Computed values

Calculations on the (11-20) facet of hexagonal tantalum iron germanide (TaFeGe) in P6_3mc (8.1-Å-thick slab) with HSE06 yield an electron work function of 4.5 eV.
Calculations on a tetragonal Ta-Rh compound Ta5Rh(110) slab in P4/mmm (9.2-Å-thick slab) with PBEsol yield an electron work function of 4.7 eV.
With HSE06, we obtain for the (110) surface of Ti2TaNbC4 in P4mm (4.4 Å film) (remark: doubtful: it includes the strain energy of another functional's geometry) an E_surf of 2.0 J m⁻².
With mBEEF, we obtain for Cd_Ag (11-fold site) in hexagonal Y-Ag-Al compound YAg6Al4 in P-6m2 (1 of 18 replaced) an average DOS within approximately ±0.4 eV of the Fermi level of 0.294 states/eV per atom.
With PBEsol, we obtain for Mg_Cu (site 2 of 3) in tetragonal Co-Ni-Cu compound CoNi3Cu4 in P4mm (1 of 16 replaced) an average DOS within approximately ±0.4 eV of the Fermi level of 0.871 states/eV per atom, a DOS spin polarization near EF of -53.78 %, a total magnetic moment per cell of 12.3 μB and a largest local magnetic moment (spin contribution) of 1.649 μB.
Calculations on tetragonal Zr-Ti-Zn compound Zr4TiZn in P4/mmm with MACE-MPA-0 (machine-learned potential) (remark: doubtful: it relaxed to a cell whose proportions differ from the given one's by over 8%) yield an average volume per atom of 21 Å³ per atom.
Calculations on tetragonal thallium copper sulfide (TlCuS) in P4/nmm with r2SCAN+rVV10 yield an average volume per atom of 20 Å³ per atom.
With PBEsol, we obtain for trigonal barium lanthanum palladium antimonide (BaLaPd2Sb2) in P-3m1 an average volume per atom of 27 Å³ per atom.
With HSE06+D3(BJ), we obtain for a neutral Ga-on-In antisite (site 3 of 3) in In3Ga5Se6S2 in P3m1 (48-atom cell) a calculated largest spacing between adjacent energy levels near the Fermi level of 1.348 eV and a calculated energy separation between the highest filled and lowest empty states of 1.348 eV.
With HSE06, we obtain for the (001) surface of NaTlO2 in I41/amd (9.4 Å film) (remark: doubtful: it includes the strain energy of another functional's geometry) an E_surf of 1.0 J m⁻².
With PET-MAD-S 1.6 (machine-learned potential), we obtain for monoclinic Al6PAs3Sb2 in Pm an isotropic shear modulus μ (Hill approximation) of 36.02 GPa, a VRH-averaged elastic modulus E of 90.56 GPa, a ν_VRH of 0.257 and a Vickers hardness (empirical model) of 5.440 GPa.
Calculations on V substituting for Nb in a sheet of NbOBr2 (1 in 8) with r2SCAN+SOC (remark: doubtful: it includes the strain energy of another functional's geometry) yield a substitution energy E_sub of 0.9 eV.
Calculations on a monoclinic SbP5(001) slab in P2_1/m (16.3-Å-thick slab) with PBEsol+D3(BJ) (remark: doubtful: it includes the strain energy of another functional's geometry) yield an E_surf of 0.8 J m⁻².
With SOGGA, we obtain for Cs2CeI6 in P-3m1 a ΔHf of -1.5 eV/atom.
Calculations on a neutral As vacancy (8-fold site) in CsMg4As3 in P4/mmm (32-atom cell, from the pure elements) with vdW-DF-cx (remark: doubtful) yield an energy of formation of 3.8 eV.
With SevenNet-0 (machine-learned potential), we obtain for trigonal Nb2Ta2CN3 in P-3m1 a B0 of 284 GPa.
Calculations on Y3Mn4Sn4 in Immm with PBEsol yield a B0 of 75 GPa.
Calculations on the (100) facet of orthorhombic iridium gallium oxide (IrGa2O6) in Pnnm (9.0-Å-thick slab) with PBEsol yield an average DOS within approximately ±0.2 eV of the Fermi level of 0.565 states/eV per atom.
With PBEsol, we obtain for the (001) surface of Mg2YGa4 in C2/c (8.7 Å film) an electron work function of 3.9 eV.
With r2SCAN, we obtain for monoclinic calcium iridium rhodium oxide (Ca2IrRhO6) in C2/m a ΔHf of -1.9 eV/atom.
With r2SCAN, we obtain for a rhombohedral Ti-Zn compound TiZn6(0001) slab in R-3m (20.7-Å-thick slab) an electron work function of 3.9 eV.
Calculations on rhombohedral cobalt antimonide (Co2Sb3) in R-3c with PBEsol yield an elastic modulus C33 of 162.2 GPa, an elastic modulus C44 of 77.22 GPa, a ν_VRH of 0.309, a polycrystalline P-wave velocity of 4.694 km/s, a vt (polycrystal) of 2.466 km/s and an elastic Debye temperature θD of 309.5 K.
Calculations on Pd7BiTe2 in I4/mmm with HSE06 yield an average DOS within approximately ±0.2 eV of the Fermi level of 0.336 states/eV per atom.
Calculations on P_O (site 3 of 3) in orthorhombic MgSeO4 (magnesium selenate) in Pnma (1 of 32 replaced) with HSE06 yield a lattice constant a of 8.978 Å, a lattice constant b of 7.000 Å, a lattice parameter c of 5.122 Å, a mean dopant–nearest-neighbour distance of 2.182 Å and a relative change in volume per atom of 6.340 %.